| crystal | symmetry | method | density of states within about 0.2 eV of the Fermi level [states/eV per atom] |
|---|---|---|---|
| BaPt₂GeBi | P2₁/m | HISS | 0.271 |
| Sc3RhGa2 | P4/mmm | r²SCAN | 0.470 |